Computed values

IrRhPd intermetallic (space group P-3m1), (10-10) face, slab thickness = 9.4 Å by HSE06 => calculated bandgap energy 0.0 eV